First-principles data

Zr3S2Se2Te2 [#156] / HSE06+D3(BJ) / density of states within about 0.2 eV of the Fermi level: 0.098 states/eV per atom
Ti2V4MoWSi4 [#8] / r2SCAN meta-GGA / lattice constant a: 8.514 Å / lattice constant b: 6.549 Å / lattice constant c: 6.349 Å / density: 6.895 g/cm³ / mean distance to the nearest neighbour: 2.502 Å / β of the conventional cell: 109.8 °
ZrTiNi2Au2Al2 [#156] / DFT (PBEsol) / density of states within about 0.2 eV of the Fermi level: 0.521 states/eV per atom
Ga2As2Se3Te3 [#10], uniaxially strained by +0.5% along [010] / r²SCAN+SOC / density of states within about 0.2 eV of the Fermi level: 0.329 states/eV per atom